DFT results

Ag at the (21-31) twin GB in Ru (hcp), areal solute density 1.07 atoms/nm²
functional: r2SCAN
remark: this method missed its lab check
most negative segregation energy among the sites, from the most stable site in bulk Ru (negative = attractive): -0.95 eV